{"compound": "MnMoN2", "space_group": "Pbcm", "method": "r2SCAN meta-GGA", "magnetic moment [μ_B/atom]": 0.00}
{"compound": "Sr3SiO", "space_group": "Pnma", "method": "r2SCAN+rVV10", "magnetic moment [μ_B/atom]": 0.00}
{"compound": "Ba₃Ca₄Pt", "space_group": "R3̄m, No. 166", "method": "DFT (PBEsol)", "magnetic moment [μ_B/atom]": 0.00}
{"compound": "HfP₂Rb₂", "space_group": "Ibam, No. 72", "method": "r2SCAN meta-GGA", "magnetic moment [μ_B/atom]": 0.00}
{"compound": "AcCl₃", "space_group": "P6₃/m, No. 176", "method": "r2SCANh", "magnetic moment [μ_B/atom]": 0.00}
{"compound": "LiNO₂", "space_group": "Imm2, No. 44", "method": "r2SCAN+D4", "magnetic moment [μ_B/atom]": 0.00}
{"compound": "Cu₄KS₃", "space_group": "P4/mmm, No. 123", "method": "r2SCAN meta-GGA", "magnetic moment [μ_B/atom]": 0.00}
{"compound": "Sn2SeBr2", "space_group": "R-3m", "method": "r2SCAN+rVV10", "magnetic moment [μ_B/atom]": 0.00}
{"compound": "As₂CaCu₂Li₂", "space_group": "R3̄m, No. 166", "method": "DFT (PBEsol)", "magnetic moment [μ_B/atom]": 0.00}
{"compound": "BeHCO", "space_group": "P3m1, No. 156", "method": "optB86b-vdW", "magnetic moment [μ_B/atom]": 0.00}
{"compound": "pyrite-type CuS₂", "method": "r2SCAN meta-GGA", "magnetic moment [μ_B/atom]": 0.00}
{"compound": "KNb₃O₈", "space_group": "Cmcm, No. 63", "method": "r2SCAN meta-GGA", "magnetic moment [μ_B/atom]": 0.00}